First-principles data

SCAN+rVV10 run on β-cristobalite SiO2 (I-42d) finished: CBM effective mass = 0.54 m_e; vs measured: SiO2 (amorphous): electron mass = 0.5 m_e (film, tunnelling effective mass, thermally grown thin oxide, Fowler-Nordheim tunnelling)
HSE run on KGeP (R3m) finished: CBM effective mass = 0.31 m_e
HSE06+D3 run on C5H8Se3 (C2/c), in the unit cell of C5H8Te3 finished: CBM effective mass = 2.39 m_e
LDA run on Li5PTe (P4/mmm) finished: CBM effective mass = 0.44 m_e
TASK run on GeBi2Te4 (R-3m) finished: CBM effective mass = 0.22 m_e
LAK run on K4Au2PBi (Amm2), +2% strain along the [100] axis, no transverse cell relaxation finished: CBM effective mass = 0.46 m_e
LAK run on Sr3Pb2O7 (I4/mmm) finished: CBM effective mass = 0.31 m_e
HISS run on C16H22N2O4S (P1), at p = 4 GPa finished: CBM effective mass = 0.73 m_e